Calculated properties

Compound  Symmetry  measured  Method  Remark  Result
GeS2  No. 33  GeS2 (phase not stated): formation enthalpy -125.4 kJ/mol (298 K)  r²SCAN  -  formation enthalpy -0.37 eV per atom
ThAsNSe2  No. 11  -  r²SCAN  -  total magnetic moment per atom 0.00 μ_B/atom
KBe2F5  No. 5  -  r²SCAN  -  total magnetic moment per atom 0.00 μ_B/atom
GdNi3IrB  P6/mmm  -  r²SCAN  -  cell volume per atom 13.0 Å3/atom
ZrTeSe  P3m1  -  r2SCAN+D4  -  exfoliation energy normalised by in-plane area 14.5 meV/Å^2
ScCo2In  Fm-3m  -  r²SCAN  -  maximum local magnetic moment 1.44 μB; J_s 0.00 T; unsigned degree of spin polarisation at E_F 0.0 %; lowest energy among non-FM spin configurations, referenced to FM -138 meV per magnetic atom
Sb4Si3S12  No. 146  -  r²SCAN  -  total magnetic moment per atom 0.00 μ_B/atom
Cs2Hg3Te4  Ibam  -  r2SCAN+rVV10  -  formation enthalpy -0.63 eV per atom
Ca2Mg2Cu15  R-3m  -  r²SCAN  -  formation enthalpy -0.07 eV per atom
LaRhAsO  No. 129  -  r²SCAN  the magnetic order is undecided  total magnetic moment per atom 0.00 μ_B/atom
NiMnF6  No. 148  -  r2SCAN+U  -  ΔV/V_0 on Li insertion 10.8 %; average Li intercalation voltage 4.42 V; average binding energy of interstitial Li 4.42 eV per atom; lithium atoms accommodated per host formula unit 1; energy of the Li-filled structure relative to competing phases 53 meV atom⁻¹
Zr3N2Se2Br2  No. 166  -  r2SCAN+rVV10  -  total magnetic moment per atom 0.00 μ_B/atom
(NS2Cl2)(BCl4)  No. 8  -  r2SCAN+D4  -  ρ_calc 2.07 g/cm3; energy relative to competing phases 89 meV atom⁻¹
Mg(OH)2  Fdd2  Mg(OH)2 (P-3m1): formation enthalpy -924.54 kJ/mol (298.15 K)  vdW-DF-cx  -  formation enthalpy -1.75 eV per atom
BaMoS4  No. 88  -  r²SCAN  -  ρ_calc 3.49 g/cm3; energy relative to competing phases 137 meV atom⁻¹; cohesive energy per atom 4.43 eV per atom
CaRh2In  No. 225  -  r²SCAN  -  formation enthalpy -0.48 eV per atom